Calculated properties

Ti<sub>5</sub>Ga (Cmmm) was studied in HISS, where its Debye temperature (elastic) equals 457.8 K.